Relaxed structures from a DFT study of Pd on In's site in InAl3P4 (P-43m)

They can include metastable forms and reference structures, such as a clean host or a free molecule. Learned potentials proposed many of the starting structures, and made any amorphous part.

A periodic cell (Al18In5P24Pd, charge -1), relaxed in r2SCAN:
48
Lattice="-5.5794 -5.5794 5.5794 -5.5794 5.5794 5.5794 -5.5794 0 -11.1589" pbc="T T T"
P -7.101 1.491 -7.015
Al -8.423 -2.911 -5.571
In -5.644 -0.006 -5.597
Al -8.407 2.922 -5.597
P -12.574 -1.511 -4.162
P -9.731 -4.346 -4.145
P -7.087 -1.496 -4.143
P -9.721 1.524 -4.149
Al -11.143 -2.905 -2.841
Al -5.593 -2.792 -2.794
Al -13.879 -0.004 -2.848
Al -8.395 0.016 -2.828
Al -2.824 0.002 -2.84
Al -11.178 2.916 -2.839
P -9.699 -1.49 -1.505
P -4.151 -1.433 -1.479
P -7.044 1.442 -1.464
P -12.576 1.483 -1.508
P -6.999 -4.126 -1.424
P -15.291 -1.225 -1.446
P -9.696 4.137 -1.432
Al -8.367 -2.788 -0.001
In -11.142 -0.002 -0.042
In -5.591 -0.002 0.033
Al -8.368 2.782 -0.002
P -9.738 -4.128 1.418
P -1.444 -1.219 1.437
P -7.038 4.141 1.424
P -7.033 -1.487 1.5
P -12.582 -1.43 1.473
P -9.695 1.441 1.46
P -4.161 1.483 1.502
Al -5.594 -2.909 2.834
Al -11.145 -2.792 2.788
Al -13.912 0.002 2.834
Al -8.341 0.016 2.823
Al -2.856 -0.001 2.841
Al -5.56 2.916 2.83
P -7.008 -4.349 4.145
P -9.647 -1.498 4.135
P -7.014 1.523 4.144
P -4.159 -1.517 4.151
Al -8.312 -2.91 5.565
In -11.09 -0.004 5.585
In -5.575 0.009 5.574
Al -8.327 2.921 5.592
Pd -5.577 5.555 5.576
P -9.634 1.49 7.009

A periodic cell (Al18In5P24Pd, charge -1, atomic moments summing to 1.2 μB), relaxed in r2SCAN:
48
Lattice="-5.5794 -5.5794 5.5794 -5.5794 5.5794 5.5794 -5.5794 0 -11.1589" pbc="T T T"
P -7.039 1.462 -7.034
Al -8.404 -2.836 -5.591
In -5.581 -0.001 -5.584
Al -8.377 2.844 -5.616
P -9.793 -4.237 -4.253
P -7.058 -1.467 -4.143
P -9.701 1.492 -4.144
Al -11.153 -2.851 -2.856
Al -5.59 -2.784 -2.798
Al -13.927 -0.003 -2.805
Al -8.378 0.013 -2.81
Al -11.18 2.864 -2.846
Al -2.759 0.012 -2.738
P -7.048 -4.13 -1.475
P -9.698 -1.483 -1.495
P -4.139 -1.452 -1.454
P -12.597 1.483 -1.493
P -9.695 4.136 -1.469
P -15.266 -1.339 -1.433
P -7.033 1.451 -1.449
Al -8.368 -2.79 -0.002
In -11.156 -0.001 -0.046
In -5.578 -0.002 0.034
Al -8.368 2.802 -0.001
P -12.595 -1.448 1.446
P -1.464 -1.33 1.424
P -9.705 1.45 1.445
P -9.69 -4.13 1.471
P -7.035 -1.48 1.489
P -4.142 1.481 1.487
P -7.038 4.141 1.461
Al -13.978 0.012 2.732
Al -11.149 -2.784 2.791
Al -8.359 0.014 2.805
Al -2.808 -0.001 2.799
Al -5.556 2.864 2.838
Al -5.585 -2.852 2.851
P -9.677 -1.47 4.135
P -4.134 -1.46 4.13
P -7.034 1.492 4.138
P -6.949 -4.235 4.251
Al -8.334 -2.834 5.587
In -11.15 0.001 5.574
In -5.576 0.008 5.574
Al -8.356 2.845 5.612
Pd -5.576 5.454 5.571
P -7.02 -1.457 7.02
P -9.695 1.463 7.032

A periodic cell (Al18In5P24Pd, charge +1), relaxed in r2SCAN:
48
Lattice="-5.5794 -5.5794 5.5794 -5.5794 5.5794 5.5794 -5.5794 0 -11.1589" pbc="T T T"
P -7.049 1.452 -7.039
Al -8.365 -2.824 -5.661
In -5.583 -0.02 -5.579
Al -8.328 2.829 -5.576
P -9.77 -4.297 -4.332
P -7.081 -1.487 -4.161
P -9.699 1.491 -4.165
Al -11.187 -2.881 -2.88
Al -11.13 2.893 -2.881
Al -13.882 0.036 -2.845
Al -8.388 -0.005 -2.822
Al -5.567 2.768 -2.773
Al -2.824 -0.055 -2.744
P -7.071 -4.149 -1.499
P -9.701 -1.531 -1.534
P -4.212 -1.465 -1.455
P -7.052 1.432 -1.452
P -12.563 1.508 -1.549
P -9.691 4.14 -1.475
P -15.216 -1.284 -1.402
In -11.13 -0.006 -0.086
Al -8.381 -2.822 -0.009
Al -8.376 2.781 -0.007
In -5.625 -0.009 0.062
P -12.545 -1.459 1.433
P -1.536 -1.272 1.384
P -9.705 1.433 1.437
P -9.693 -4.148 1.482
P -7.057 -1.528 1.515
P -4.2 1.505 1.529
P -7.062 4.149 1.457
Al -13.937 -0.058 2.725
Al -8.372 -0.003 2.805
Al -2.874 0.04 2.828
Al -11.196 2.765 2.754
Al -5.58 -2.88 2.865
Al -5.63 2.89 2.86
P -9.679 -1.488 4.142
P -4.155 -1.47 4.125
P -7.059 1.491 4.151
P -7.004 -4.293 4.321
Al -8.397 -2.82 5.644
In -11.169 -0.014 5.557
In -5.587 0.018 5.569
Al -8.427 2.831 5.562
Pd -5.586 5.414 5.563
P -7.022 -1.465 7.013
P -9.711 1.455 7.03

A periodic cell (Al18In5P24Pd, charge +1, atomic moments summing to 1.2 μB), relaxed in r2SCAN:
48
Lattice="-5.5794 -5.5794 5.5794 -5.5794 5.5794 5.5794 -5.5794 0 -11.1589" pbc="T T T"
Al -8.398 0.046 -8.338
P -7.074 1.49 -7.004
Al -8.382 -2.835 -5.618
In -5.611 -0.007 -5.57
Al -8.387 2.861 -5.542
P -9.758 -4.265 -4.176
P -12.606 -1.466 -4.13
P -7.075 -1.493 -4.137
P -9.706 1.478 -4.134
Al -11.187 -2.834 -2.807
Al -8.374 -0.004 -2.806
Al -2.812 -0.035 -2.813
Al -5.569 2.774 -2.782
Al -11.119 2.858 -2.821
P -7.03 -4.133 -1.461
P -9.693 -1.496 -1.495
P -4.158 -1.443 -1.469
P -7.04 1.44 -1.457
P -12.584 1.488 -1.506
P -15.329 -1.296 -1.406
P -9.697 4.14 -1.437
Al -8.367 -2.809 -0.003
In -11.134 -0.002 -0.042
In -5.598 -0.004 0.03
Al -8.367 2.777 -0.003
P -1.411 -1.292 1.402
P -7.037 4.143 1.428
P -9.706 -4.133 1.455
P -7.039 -1.495 1.488
P -12.575 -1.439 1.46
P -9.695 1.441 1.452
P -4.157 1.487 1.5
Al -5.551 -2.838 2.8
Al -13.921 -0.035 2.806
Al -8.36 -0.004 2.799
Al -11.169 2.774 2.774
Al -5.618 2.859 2.812
P -9.66 -1.496 4.127
P -4.128 -1.473 4.12
P -7.029 1.477 4.129
P -6.985 -4.267 4.179
Al -8.346 2.861 5.537
Pd -5.578 -5.57 5.579
Al -8.354 -2.835 5.614
In -11.12 -0.008 5.559
In -5.575 0.012 5.574
P -9.662 1.489 7.001
Al -8.338 0.043 8.332

A periodic cell (Al18In5P24Pd, charge +3), relaxed in r2SCAN:
48
Lattice="-5.5794 -5.5794 5.5794 -5.5794 5.5794 5.5794 -5.5794 0 -11.1589" pbc="T T T"
Al -8.373 0.078 -8.353
P -7.055 1.488 -6.996
Al -8.35 -2.773 -5.658
In -5.587 -0.009 -5.554
Al -8.372 2.815 -5.5
P -9.79 -4.222 -4.227
P -7.066 -1.49 -4.132
P -12.627 -1.428 -4.103
P -9.691 1.444 -4.118
Al -11.224 -2.784 -2.782
Al -2.807 -0.062 -2.797
Al -8.358 -0.023 -2.785
Al -11.075 2.82 -2.81
Al -5.57 2.764 -2.773
P -7.05 -4.135 -1.491
P -9.684 -1.506 -1.488
P -4.164 -1.449 -1.461
P -12.588 1.497 -1.502
P -7.038 1.441 -1.45
P -9.699 4.141 -1.44
P -15.374 -1.327 -1.349
Al -8.365 -2.828 -0.004
In -11.133 -0.007 -0.048
In -5.598 -0.004 0.035
Al -8.366 2.776 -0.005
P -1.381 -1.339 1.355
P -9.692 1.442 1.444
P -7.036 4.146 1.431
P -9.684 -4.132 1.48
P -7.043 -1.503 1.477
P -12.567 -1.444 1.452
P -4.151 1.498 1.501
Al -5.516 -2.785 2.773
Al -13.927 -0.065 2.789
Al -8.374 -0.026 2.776
Al -11.168 2.763 2.763
Al -5.665 2.823 2.803
P -9.665 -1.497 4.119
P -4.107 -1.438 4.096
P -7.046 1.443 4.115
P -6.949 -4.223 4.225
In -11.14 -0.015 5.54
Al -8.366 2.811 5.496
Pd -5.585 -5.555 5.586
In -5.575 0.019 5.574
Al -8.38 -2.774 5.656
P -9.687 1.484 6.996
Al -8.362 0.079 8.348

A periodic cell (Al18In5P24Pd, charge -3), relaxed in r2SCAN:
48
Lattice="-5.5794 -5.5794 5.5794 -5.5794 5.5794 5.5794 -5.5794 0 -11.1589" pbc="T T T"
Al -8.307 -0.062 -8.429
P -7.041 1.455 -7.051
P -9.691 -1.462 -7.045
Al -8.427 2.831 -5.655
In -5.584 0.006 -5.605
Al -8.436 -2.847 -5.538
P -9.792 -4.2 -4.206
P -12.517 4.209 -4.213
P -7.039 -1.45 -4.13
P -9.709 1.47 -4.129
Al -11.125 -2.845 -2.856
Al -5.579 -2.768 -2.778
Al -8.379 0.013 -2.801
Al -11.232 2.827 -2.84
Al -2.723 0.061 -2.733
P -7.038 -4.123 -1.454
P -9.712 -1.451 -1.463
P -4.095 -1.456 -1.454
P -12.636 1.451 -1.456
P -7.03 1.463 -1.455
P -9.704 4.12 -1.478
Al -8.368 -2.769 -0.001
In -11.185 0 -0.012
In -5.551 0.001 0.002
Al -8.369 2.815 -0.001
P -12.639 -1.454 1.448
P -9.701 -4.123 1.451
P -7.023 -1.447 1.457
P -4.101 1.45 1.451
P -9.71 1.461 1.451
P -7.03 4.124 1.47
Al -14.013 0.06 2.727
Al -11.16 -2.768 2.773
Al -5.611 -2.845 2.849
Al -8.358 0.014 2.796
Al -5.506 2.826 2.833
P -9.696 -1.453 4.123
P -7.027 1.467 4.126
P -6.944 -4.199 4.199
P -4.214 4.204 4.202
Al -8.299 -2.847 5.534
In -11.149 0.008 5.595
In -5.575 -0.024 5.575
Al -8.308 2.832 5.65
P -7.041 -1.458 7.036
P -9.695 1.455 7.046
Al -8.427 -0.062 8.422
Pd -11.156 0.002 11.151

A periodic cell (Al18In5P24Pd, charge -2, atomic moments summing to 0.6 μB), relaxed in r2SCAN:
48
Lattice="-5.5794 -5.5794 5.5794 -5.5794 5.5794 5.5794 -5.5794 0 -11.1589" pbc="T T T"
P -7.071 1.472 -7.034
Al -8.427 -2.878 -5.552
In -5.615 0 -5.603
Al -8.415 2.877 -5.627
P -9.754 -4.265 -4.167
P -7.063 -1.47 -4.136
P -9.715 1.497 -4.141
Al -11.131 -2.874 -2.846
Al -5.588 -2.78 -2.786
Al -13.941 -0.036 -2.795
Al -8.389 0.016 -2.814
Al -2.778 0.032 -2.789
Al -11.202 2.872 -2.838
P -9.705 -1.468 -1.481
P -4.125 -1.445 -1.468
P -12.607 1.468 -1.485
P -7.037 1.452 -1.46
P -9.697 4.13 -1.455
P -7.016 -4.126 -1.435
Al -8.368 -2.78 0
In -11.164 0.002 -0.027
In -5.57 0.001 0.017
Al -8.369 2.797 -0.002
P -9.722 -4.127 1.432
P -1.408 -1.306 1.407
P -7.037 4.132 1.447
P -7.027 -1.466 1.477
P -12.61 -1.441 1.461
P -9.702 1.451 1.457
P -4.131 1.466 1.477
Al -5.604 -2.878 2.841
Al -11.152 -2.78 2.781
Al -13.958 0.034 2.783
Al -8.348 0.015 2.809
Al -2.793 -0.035 2.787
Al -5.533 2.871 2.829
P -9.673 -1.473 4.129
P -4.136 -1.492 4.134
P -7.02 1.496 4.135
P -6.984 -4.269 4.167
Al -8.308 -2.878 5.548
In -11.12 0 5.593
In -5.575 -0.008 5.573
Al -8.32 2.876 5.619
Pd -5.576 5.57 5.575
P -7.016 -1.486 7.015
P -9.664 1.472 7.028
P -9.746 -1.311 9.74

A periodic cell (Al18In5P24Pd, atomic moments summing to 0.6 μB), relaxed in r2SCAN:
48
Lattice="-5.5794 -5.5794 5.5794 -5.5794 5.5794 5.5794 -5.5794 0 -11.1589" pbc="T T T"
P -7.084 1.475 -7.012
Al -8.424 -2.881 -5.611
In -5.624 -0.016 -5.576
Al -8.388 2.885 -5.59
P -9.806 -4.325 -4.236
P -7.102 -1.502 -4.151
P -9.725 1.513 -4.153
Al -11.18 -2.887 -2.851
Al -8.402 0.005 -2.826
Al -2.801 -0.024 -2.788
Al -5.573 2.776 -2.785
Al -11.171 2.89 -2.832
P -7.047 -4.141 -1.472
P -9.71 -1.511 -1.517
P -4.174 -1.447 -1.476
P -7.052 1.432 -1.462
P -12.592 1.479 -1.519
P -9.706 4.136 -1.446
In -11.149 -0.012 -0.059
Al -8.379 -2.807 -0.008
In -5.609 -0.014 0.037
Al -8.379 2.776 -0.008
P -9.709 1.432 1.446
P -7.052 4.142 1.426
P -9.712 -4.14 1.455
P -7.047 -1.509 1.5
P -12.584 -1.444 1.456
P -1.503 -1.252 1.461
P -4.173 1.478 1.501
Al -5.582 -2.891 2.833
Al -13.956 -0.025 2.772
Al -8.358 0.005 2.809
Al -11.189 2.775 2.767
Al -5.592 2.89 2.812
Al -2.879 0.023 2.859
P -9.656 -1.504 4.133
P -4.17 -1.494 4.143
P -7.034 1.512 4.136
P -6.955 -4.328 4.228
Al -8.336 -2.882 5.595
In -11.131 -0.014 5.555
In -5.587 0.019 5.568
Al -8.369 2.885 5.573
Pd -5.585 5.363 5.571
P -7.007 -1.49 6.993
P -9.674 1.475 6.998
Al -8.301 0.018 8.28
P -9.675 -1.261 9.677

A periodic cell (Al18In5P24Pd, atomic moments summing to 1.8 μB), relaxed in r2SCAN:
48
Lattice="-5.5794 -5.5794 5.5794 -5.5794 5.5794 5.5794 -5.5794 0 -11.1589" pbc="T T T"
Al -8.345 0.017 -8.384
P -7.046 1.476 -7.024
Al -8.389 -2.807 -5.599
In -5.585 -0.001 -5.577
Al -8.395 2.82 -5.57
P -9.775 -4.19 -4.201
P -7.05 -1.471 -4.132
P -9.7 1.454 -4.124
Al -11.173 -2.809 -2.816
Al -8.367 -0.006 -2.793
Al -2.766 -0.004 -2.767
Al -11.147 2.82 -2.821
Al -5.575 2.786 -2.789
P -7.044 -4.131 -1.473
P -9.7 -1.478 -1.475
P -4.13 -1.453 -1.458
P -7.033 1.449 -1.451
P -12.61 1.477 -1.482
P -9.701 4.131 -1.459
Al -8.367 -2.8 -0.003
In -11.159 -0.002 -0.03
In -5.575 0 0.019
Al -8.368 2.793 -0.002
P -1.389 -1.376 1.385
P -9.703 1.448 1.445
P -7.032 4.135 1.449
P -9.692 -4.131 1.467
P -12.604 -1.451 1.451
P -7.033 -1.476 1.467
P -4.127 1.477 1.478
Al -5.565 -2.811 2.809
Al -13.968 -0.004 2.759
Al -8.368 -0.006 2.785
Al -11.162 2.786 2.781
Al -5.592 2.821 2.814
P -9.682 -1.475 4.123
P -4.11 -1.45 4.107
P -7.036 1.453 4.119
P -6.961 -4.191 4.197
Pd -5.579 -5.575 5.58
Al -8.345 -2.808 5.595
In -11.145 -0.001 5.564
In -5.576 0 5.575
Al -8.341 2.818 5.566
P -7.045 -1.444 7.045
P -9.691 1.475 7.019
Al -8.391 0.017 8.379
P -9.772 -1.374 9.772

A periodic cell (Al18In5P24Pd, charge +2, atomic moments summing to 0.6 μB), relaxed in r2SCAN:
48
Lattice="-5.5794 -5.5794 5.5794 -5.5794 5.5794 5.5794 -5.5794 0 -11.1589" pbc="T T T"
P -7.055 1.462 -7.021
Al -8.365 -2.804 -5.664
In -5.588 -0.021 -5.567
Al -8.354 2.812 -5.54
P -9.79 -4.256 -4.274
P -7.079 -1.496 -4.152
P -9.697 1.46 -4.144
Al -11.211 -2.831 -2.826
Al -2.82 -0.066 -2.774
Al -8.373 -0.019 -2.807
Al -11.106 2.843 -2.846
Al -5.574 2.761 -2.775
P -7.069 -4.146 -1.499
P -9.696 -1.519 -1.511
P -4.191 -1.464 -1.46
P -7.05 1.433 -1.453
P -12.584 1.493 -1.526
P -9.702 4.133 -1.462
P -15.298 -1.319 -1.386
In -11.137 -0.012 -0.067
Al -8.379 -2.829 -0.009
In -5.619 -0.012 0.044
Al -8.378 2.772 -0.009
P -12.565 -1.459 1.439
P -1.463 -1.315 1.374
P -9.707 1.433 1.438
P -7.055 4.141 1.441
P -9.692 -4.145 1.479
P -7.059 -1.517 1.492
P -4.181 1.492 1.51
Al -5.553 -2.833 2.808
Al -13.939 -0.069 2.755
Al -8.383 -0.019 2.789
Al -2.839 0.054 2.814
Al -11.187 2.76 2.756
Al -5.656 2.844 2.825
P -9.68 -1.497 4.131
P -4.139 -1.459 4.108
P -7.06 1.459 4.129
P -6.981 -4.253 4.265
In -11.164 -0.019 5.544
Al -8.4 2.814 5.524
Al -8.396 -2.801 5.649
In -5.587 0.014 5.569
Pd -5.591 5.519 5.57
P -7.04 -1.452 7.032
P -9.704 1.464 7.008
Al -8.34 0.053 8.327

A periodic cell (Al36In11P48Pd, charge -1, atomic moments summing to 1.2 μB), relaxed in r2SCAN:
96
Lattice="5.5794 11.1589 5.5794 5.5794 5.5794 -11.1589 -5.5794 11.1589 -5.5794" pbc="T T T"
Al 0.001 13.993 -13.988
P 1.465 15.278 -12.607
P 4.111 23.783 -12.615
Al 2.788 13.939 -11.155
In 0.003 16.739 -11.165
In 5.574 16.749 -11.162
Al 2.789 19.525 -11.166
In 5.578 22.338 -11.156
P 4.126 9.678 -9.715
P 1.462 12.608 -9.689
P -1.45 15.277 -9.701
P 4.124 15.28 -9.704
P 1.458 18.195 -9.699
P 7.021 18.204 -9.71
P 4.114 20.871 -9.711
Al 5.6 8.302 -8.426
Al 2.802 11.134 -8.374
Al 0.001 13.944 -8.359
Al 5.583 13.949 -8.367
Al 2.789 16.735 -8.365
Al 8.367 16.771 -8.355
Al 0.002 19.528 -8.365
Al 5.573 19.539 -8.373
Al 2.787 22.33 -8.372
Al 8.363 22.307 -8.366
Al -2.837 11.148 -8.311
P 7.028 9.679 -7.058
P 4.117 23.804 -7.055
P 4.125 7.033 -7.048
P 1.457 9.697 -7.03
P -1.457 12.614 -7.032
P 4.119 12.614 -7.04
P 1.451 15.29 -7.019
P 7.03 15.29 -7.04
P 9.696 18.147 -7.018
P 4.111 18.205 -7.036
P 1.454 20.871 -7.033
P 7.016 20.867 -7.023
Al -2.811 8.405 -5.577
Al 2.8 8.361 -5.582
In -0.002 11.158 -5.574
In 5.599 11.163 -5.593
Al -2.833 13.882 -5.556
Al 2.791 13.947 -5.574
Al 8.419 14.015 -5.573
In -0.012 16.749 -5.554
In 5.583 16.75 -5.583
Al 2.781 19.535 -5.566
Al 8.382 19.498 -5.616
In 5.556 22.337 -5.578
P -4.165 12.469 -4.175
P 9.829 15.387 -4.22
P 1.472 7.025 -4.118
P -1.434 9.688 -4.111
P 4.135 9.707 -4.128
P 1.459 12.617 -4.116
P 7.058 12.64 -4.143
P -1.473 15.26 -4.129
P 4.122 15.293 -4.126
P 1.44 18.223 -4.093
P 7.035 18.205 -4.123
P 4.101 20.876 -4.104
Al 2.786 5.554 -2.776
Al 0.017 8.359 -2.782
Al -2.791 11.15 -2.802
Al 2.795 11.155 -2.788
Al -0.005 13.948 -2.785
Al 5.587 13.952 -2.799
Al -2.786 16.728 -2.788
Al 2.786 16.749 -2.786
Al 8.415 16.732 -2.845
Al 5.573 19.528 -2.79
Al 0.007 19.59 -2.72
P -1.453 7.031 -1.456
P 4.117 7.037 -1.456
P -1.462 12.613 -1.462
P 4.121 12.625 -1.462
P 1.45 15.291 -1.456
P 7.057 15.287 -1.481
P 4.111 18.21 -1.45
P 1.451 4.098 -1.444
P 1.465 9.702 -1.443
P 1.379 20.952 -1.314
Pd -0.024 0.087 -0.046
In 0.004 5.567 0.003
Al 2.803 8.374 0.019
In 5.574 11.169 0.01
Al 8.361 13.946 0.004
Al 2.784 13.956 0.003
In 5.587 16.741 -0.016
P 1.461 7.033 1.461
P 4.123 9.718 1.473
P 7.031 12.617 1.472
P 4.132 15.283 1.453
P 1.468 18.197 1.462
Al 5.542 13.912 2.825

A periodic cell (Al36In11P48Pd, charge +1), relaxed in r2SCAN:
96
Lattice="5.5794 11.1589 5.5794 5.5794 5.5794 -11.1589 -5.5794 11.1589 -5.5794" pbc="T T T"
Al 0.04 14.04 -14.014
Al 2.786 11.158 -13.937
P 1.477 15.283 -12.598
P 4.101 23.786 -12.62
In -0.038 11.212 -11.166
Al 2.796 13.934 -11.152
In 0.007 16.736 -11.155
Al 2.787 19.526 -11.163
In 5.569 22.343 -11.156
P 4.127 9.663 -9.732
P 1.463 12.607 -9.692
P 7.033 12.615 -9.701
P -1.442 15.273 -9.699
P 4.112 15.289 -9.707
P 1.456 18.2 -9.703
P 6.991 18.227 -9.723
P 4.102 20.89 -9.714
Al 2.793 5.648 -8.422
Al 5.575 8.29 -8.427
Al -0.027 8.398 -8.353
Al 2.798 11.126 -8.379
Al 5.55 13.937 -8.386
Al 0.025 13.962 -8.359
Al 2.78 16.745 -8.366
Al 8.276 16.739 -8.416
Al 5.542 19.549 -8.371
Al 2.779 22.353 -8.388
Al -2.812 11.231 -8.319
P 7.032 9.656 -7.085
P 6.975 15.296 -7.058
P 4.121 23.849 -7.097
P 4.129 7.028 -7.04
P 1.465 9.69 -7.03
P -1.417 12.622 -7.018
P 4.105 12.609 -7.047
P 1.453 15.309 -7.007
P 9.634 18.046 -7.011
P 4.083 18.228 -7.028
P 1.444 20.896 -7.043
P 7.008 20.868 -7.028
Al 2.792 2.817 -5.594
In 0.003 5.591 -5.577
Al 2.806 8.367 -5.575
In 0.036 11.157 -5.564
In 5.599 11.163 -5.619
Al -2.784 13.9 -5.574
Al 2.788 13.954 -5.576
Al 8.373 14.02 -5.638
In 5.535 16.754 -5.593
Al 8.338 19.507 -5.594
Al 2.751 19.564 -5.565
Al -2.79 8.425 -5.516
In -0.005 16.772 -5.539
P 9.811 15.457 -4.298
P -4.084 12.408 -4.153
P 7.053 12.667 -4.158
P 1.49 7.012 -4.113
P -1.386 9.689 -4.092
P 4.149 9.715 -4.134
P 1.475 12.621 -4.111
P -1.465 15.263 -4.114
P 4.1 15.31 -4.121
P 6.984 18.218 -4.136
P 1.426 18.274 -4.052
P 4.073 20.9 -4.093
Al 2.801 5.545 -2.769
Al 0.048 8.344 -2.768
Al 5.583 8.374 -2.791
Al 2.809 11.158 -2.79
Al 0.018 13.952 -2.783
Al 5.569 13.97 -2.813
Al 2.773 16.77 -2.773
Al -2.706 11.117 -2.741
Al -0.049 19.628 -2.705
P -1.445 7.029 -1.454
P 4.125 7.037 -1.453
P 4.124 12.638 -1.464
P 7.051 15.304 -1.503
P 1.451 4.082 -1.433
P 1.479 9.706 -1.446
P -1.436 12.634 -1.447
P 1.45 15.31 -1.447
P 4.091 18.238 -1.434
P 1.365 21.028 -1.25
Pd -0.01 0.195 -0.021
In 0.004 5.567 0.004
Al 2.796 8.365 0.008
In -0.002 11.152 -0.008
In 5.562 11.173 -0.002
Al 2.779 13.957 -0.003
P 7.028 12.628 1.447
P 4.101 9.731 1.46
P 4.128 15.255 1.481
P 1.463 18.201 1.464
Al 2.782 5.57 2.78
Al 5.567 13.895 2.827

A periodic cell (Al36In11P48Pd, charge -3), relaxed in r2SCAN:
96
Lattice="5.5794 11.1589 5.5794 5.5794 5.5794 -11.1589 -5.5794 11.1589 -5.5794" pbc="T T T"
P 1.45 15.279 -12.638
Al 2.776 13.953 -11.175
In -0.006 16.732 -11.184
Al 2.796 19.532 -11.171
P 4.13 9.678 -9.709
P 1.458 12.609 -9.704
P -1.46 15.274 -9.706
P 4.129 15.277 -9.711
P 1.459 18.188 -9.711
P 4.126 20.865 -9.704
Al 5.635 8.301 -8.434
Al 2.801 11.134 -8.386
Al -0.018 13.925 -8.364
Al 5.6 13.956 -8.36
Al 2.792 16.727 -8.372
Al 0.002 19.517 -8.368
Al 5.598 19.529 -8.376
Al 2.785 22.316 -8.358
Al 5.52 25.164 -8.434
P 4.122 7.031 -7.064
P 1.454 9.694 -7.04
P 7.029 9.697 -7.041
P -1.485 12.61 -7.037
P 4.123 12.611 -7.044
P 1.451 15.27 -7.039
P 7.059 15.275 -7.028
P 4.131 18.187 -7.046
P 1.454 20.847 -7.026
P 7.043 20.854 -7.029
P 4.118 23.779 -7.04
Al 2.795 8.345 -5.597
In -0.025 11.153 -5.586
In 5.594 11.16 -5.575
Al 2.792 13.938 -5.578
In 0.004 16.739 -5.566
In 5.608 16.736 -5.578
Al 2.804 19.513 -5.569
Al 8.435 19.46 -5.635
In 5.57 22.308 -5.592
Al -2.855 13.881 -5.523
Al 8.439 14.007 -5.518
P -4.211 12.526 -4.211
P 9.794 15.369 -4.212
P 1.455 7.029 -4.122
P -1.479 9.7 -4.13
P 4.121 9.691 -4.13
P 1.448 12.608 -4.122
P 7.043 12.615 -4.12
P -1.461 15.277 -4.131
P 4.135 15.268 -4.127
P 1.46 18.194 -4.118
P 7.069 18.184 -4.123
P 4.13 20.854 -4.12
Al -2.862 11.203 -2.861
Al 8.432 16.667 -2.85
Al 2.773 5.555 -2.779
Al -0.017 8.374 -2.804
Al 2.787 11.148 -2.789
Al 5.591 13.933 -2.776
Al -0.011 13.953 -2.784
Al -2.77 16.736 -2.77
Al 2.801 16.737 -2.796
Al 5.588 19.499 -2.812
Al 0.062 19.586 -2.723
Al 2.73 22.247 -2.728
P -1.465 7.032 -1.466
P 4.115 7.031 -1.456
P 1.449 9.697 -1.451
P -1.474 12.607 -1.475
P 1.456 15.285 -1.455
P 7.041 15.274 -1.45
P -1.455 18.218 -1.456
P 4.118 18.199 -1.461
P 1.451 4.099 -1.45
P 4.113 12.608 -1.45
P 1.369 20.948 -1.369
Al 2.725 19.585 -0.06
In -0.004 5.563 -0.004
Al 2.799 8.377 0.02
In -0.001 11.188 -0.002
In 5.582 11.157 0.027
Al 2.783 13.95 0.017
Al 8.347 13.92 0.009
In 5.567 16.728 -0.011
In 0.001 16.765 0
P 1.46 7.025 1.46
P 4.132 9.696 1.477
P 1.473 12.598 1.472
P 7.036 12.605 1.489
P 4.13 15.275 1.462
P 1.457 18.217 1.456
Al 2.771 16.731 2.771
Al 2.864 11.198 2.862
Al 5.525 13.881 2.854
P 4.208 12.529 4.206
Pd 5.576 11.165 5.573

A periodic cell (Al36In11P48Pd, charge -2, atomic moments summing to 0.6 μB), relaxed in r2SCAN:
96
Lattice="5.5794 11.1589 5.5794 5.5794 5.5794 -11.1589 -5.5794 11.1589 -5.5794" pbc="T T T"
P 1.392 18.033 -15.331
P 1.461 15.274 -12.612
Al 2.785 13.938 -11.164
In 0.003 16.74 -11.174
Al 2.794 19.535 -11.168
P 4.13 9.658 -9.71
P 1.467 12.597 -9.699
P -1.445 15.273 -9.71
P 4.128 15.272 -9.708
P 1.464 18.196 -9.699
P 4.13 20.872 -9.712
Al 5.619 8.276 -8.423
Al 2.801 11.118 -8.378
Al -0.001 13.93 -8.366
Al 5.589 13.944 -8.363
Al 2.795 16.729 -8.37
Al 5.59 19.537 -8.373
Al 2.794 22.327 -8.371
Al 5.541 25.186 -8.425
P 7.028 9.687 -7.055
P 4.124 23.796 -7.055
P 4.112 7.032 -7.038
P 1.449 9.694 -7.024
P -1.463 12.61 -7.046
P 4.119 12.603 -7.044
P 1.449 15.282 -7.032
P 7.039 15.28 -7.041
P 9.747 18.061 -6.982
P 4.12 18.199 -7.046
P 1.452 20.866 -7.036
P 7.053 20.85 -7.03
Al 2.792 8.352 -5.577
In -0.017 11.161 -5.576
In 5.607 11.166 -5.583
Al 2.791 13.944 -5.581
In -0.007 16.739 -5.555
In 5.597 16.744 -5.586
Al 8.419 19.442 -5.623
Al 2.794 19.53 -5.576
In 5.583 22.321 -5.61
Al -2.854 13.846 -5.536
Al 8.432 14.04 -5.536
P 9.764 15.429 -4.168
P 1.46 7.017 -4.112
P -1.454 9.694 -4.12
P 4.129 9.706 -4.13
P 1.459 12.617 -4.116
P 7.056 12.639 -4.127
P -1.481 15.261 -4.133
P 4.125 15.285 -4.13
P 1.454 18.211 -4.111
P 7.039 18.191 -4.116
P 4.143 20.864 -4.143
Al 2.78 5.537 -2.777
Al -0.006 8.359 -2.794
Al 5.578 8.365 -2.788
Al -2.809 11.171 -2.809
Al 2.789 11.15 -2.785
Al -0.009 13.956 -2.786
Al 5.585 13.952 -2.786
Al -2.773 16.741 -2.773
Al 2.79 16.746 -2.788
Al 8.381 16.705 -2.806
Al 5.579 19.518 -2.801
Al 2.774 22.277 -2.778
Al 0.048 19.611 -2.736
P -1.459 7.019 -1.459
P 4.115 7.023 -1.461
P 1.452 9.692 -1.453
P -1.458 12.616 -1.458
P 4.115 12.621 -1.461
P 1.449 15.292 -1.451
P -1.456 18.238 -1.459
P 4.109 18.21 -1.456
P 1.448 4.075 -1.449
P 7.023 15.283 -1.439
P 1.418 20.988 -1.406
In -0.001 5.543 -0.001
Al 2.797 8.365 0.009
In -0.001 11.172 -0.001
In 5.574 11.165 0.016
Al 8.358 13.937 0.001
Al 2.787 13.957 0.01
In 5.554 16.738 0.003
In 0 16.783 -0.002
Al 2.739 19.602 -0.044
Pd -0.001 22.306 -0.013
P 1.457 7.021 1.456
P 4.12 9.7 1.457
P 1.454 12.615 1.453
P 7.044 12.609 1.462
P 4.131 15.269 1.475
P 1.458 18.23 1.455
Al 2.813 11.184 2.81
Al 5.534 13.856 2.843
Al 2.773 16.735 2.773
